Calculations on Li<sub>2</sub>CaMg<sub>2</sub>HfN<sub>4</sub> in P-3m1, no. 164 with r2SCAN+rVV10 yield a bulk modulus K of 130 GPa.
Calculations on Ni<sub>6</sub>Ir<sub>15</sub>Cu<sub>2</sub>Au<sub>4</sub> in C2/m, no. 12 with r2SCAN meta-GGA (remark: the magnetic order is undecided) yield a net magnetic moment μ of 0.2 μB per atom.
Calculations on Cs<sub>2</sub>MgHfS<sub>4</sub> in Fddd, no. 70 with r2SCAN+rVV10 yield a formation energy of -1.7 eV atom⁻¹.
Calculations on Ba<sub>2</sub>AgO<sub>3</sub> in Pbcm, no. 57 with r2SCAN meta-GGA yield a η<sub>OER</sub> of 0.72 V, a ΔG_O* − ΔG_OH* of 1.31 eV, a ΔG(*OH) of 0.47 eV and an abs(ΔG_O* − ΔG_OH* − 1.6 eV) of 0.29 eV.
Calculations on CoNi<sub>4</sub> in I4/m, no. 87 with r2SCAN meta-GGA yield a shear modulus of 100 GPa and a Young's modulus (Y) of 260 GPa.
With r2SCAN meta-GGA, we obtain for the (10-1) surface of Hf5Ta3N12 in Pm a surface energy γ of 1.4 J m-2.
With r2SCAN meta-GGA, we obtain for Zr<sub>3</sub>Ru<sub>2</sub>OsB<sub>3</sub>(011) surface in Amm2, no. 38 a surface energy γ of 2.8 J m-2.
Calculations on BeSi4O9 in P-1 with derived from a search for surface states (r2SCAN) (remark: may differ on a face or cut of like energy) yield a surface-to-bulk band gap ratio (semilocal DFT) of 99 %.
With the RPA on the rivals' mixture (on r2SCAN's orbitals), we obtain for NiAs-type IrSb an energy above the mixture of competing phases (RPA) of 103 meV atom⁻¹.
Calculations on RhSbSe in P2<sub>1</sub>3, no. 198 with r2SCAN meta-GGA yield a volume per atom of 20 A^3/atom.
Calculations on ThNi5 in P6/mmm with r2SCAN meta-GGA yield a spin polarization of the current (negative for minority spin) of 11 %, an ω<sub>p</sub>,min over all directions of 3.43 eV, a maximum plasma frequency over all directions of 4.09 eV, a bulk resistivity times mean free path, ρ<sub>0λ</sub> of 12.4 10⁻¹⁶ Ω m², a minimum ρλ over the transport axes of 9.9 10⁻¹⁶ Ω m² and a ρλ along the worst axis of 14.3 10⁻¹⁶ Ω m².
Calculations on Hf2Ta4Rh7Sb7 in P1 with r2SCAN meta-GGA yield a volume per atom of 21 A^3/atom.
With r2SCAN meta-GGA, we obtain for Hf<sub>2</sub>Sb(010) surface in Pnnm, no. 58 a surface energy γ of 1.6 J m-2.
Calculations on Y<sub>4</sub>V<sub>3</sub>SiO<sub>16</sub> in C222, no. 21 with r2SCAN+U (remark: the magnetic order is undecided) yield a site magnetic moment (max.) of 0.18 μ_B, a μ<sub>0M</sub> of 0.04 T, a magnitude of the spin polarization at the Fermi level of 99 % and a lowest energy among non-FM spin configurations, referenced to FM of 0.0 meV per magnetic atom.
Calculations on VAl12 in P63/m with r2SCAN meta-GGA yield a volumetric mass density of 3.04 g/cm^3, a formation energy with respect to competing phases of 85 meV atom⁻¹, an atomization energy per atom of 3.69 eV atom⁻¹ and an electronic density of states at the Fermi level N(E<sub>F</sub>) of 0.42 per eV per atom.
With r2SCAN+rVV10, we obtain for Na<sub>2</sub>GeSe<sub>3</sub>(100) surface in Cmc2<sub>1</sub>, no. 36 a VBM depth below vacuum of 5.0 eV.
With r2SCAN meta-GGA, we obtain for PbLu5Y6O18 in Pm a bulk modulus K of 144 GPa.
With r2SCAN meta-GGA, we obtain for KCa<sub>2</sub>Ni<sub>2</sub>Ru<sub>4</sub>Si<sub>2</sub>P<sub>4</sub> in I4/mmm, no. 139 a volumetric mass density of 5.31 g/cm^3, a formation energy with respect to competing phases of 17 meV atom⁻¹, an atomization energy per atom of 4.99 eV atom⁻¹ and an electronic density of states at the Fermi level N(E<sub>F</sub>) of 0.39 per eV per atom.
Calculations on EuHg<sub>7</sub>GaP<sub>15</sub> in Cm, no. 8 with r2SCAN+rVV10 yield a bulk modulus K of 36 GPa.
With r2SCAN meta-GGA, we obtain for Ba<sub>5</sub>Ru<sub>9</sub>O<sub>28</sub> in P1, no. 1 a net magnetic moment μ of 0.0 μB per atom.
With r2SCAN+U, we obtain for HgNi<sub>15</sub>TiSi<sub>7</sub>O<sub>32</sub> in Cm, no. 8 a volume per atom of 10 A^3/atom.
Calculations on RbKNaTlF<sub>6</sub> in P2<sub>1</sub>/c, no. 14 with r2SCAN meta-GGA yield a formation energy of -2.6 eV atom⁻¹.
With r2SCAN meta-GGA, we obtain for LaPt<sub>3</sub>Au<sub>2</sub>(10-14) surface in R3m, no. 160 a surface energy γ of 1.4 J m-2.
With r2SCAN meta-GGA, we obtain for SmCo2Si2 in I4/mmm a volumetric mass density of 7.23 g/cm^3, a formation energy with respect to competing phases of -85 meV atom⁻¹ and an electronic density of states at the Fermi level N(E<sub>F</sub>) of 0.46 per eV per atom.